At the LDA level, Sc₂RhPd (Fm3̄m, no. 225) shows a calculated energy gap of 0.00 eV.

At the HSE06 level, RbAsF₄ (C2, no. 5) shows a calculated energy gap of 6.24 eV.

At the HSE06 level, ZrTe₂ (P2₁/m, no. 11) shows a calculated energy gap of 0.44 eV.

According to HSE06, CuAsS₂ (Pnma, no. 62) has a calculated energy gap of 1.06 eV.

At the HSE06 level, CdAlPSe (R3m, no. 160) shows a calculated energy gap of 2.35 eV.

According to HSE06, ordered Ba₀.₅Ca₀.₅AgAs (P3̄m1, no. 164) (-1% (112̄0) biaxial strain) has a calculated energy gap of 0.53 eV.

At the HSE06 level, ZrNi₂Cu₃ (Cmmm, no. 65) shows a calculated energy gap of 0.00 eV.

At the HSE06 level, TlAlPAs (Cm, no. 8) shows a calculated energy gap of 0.86 eV.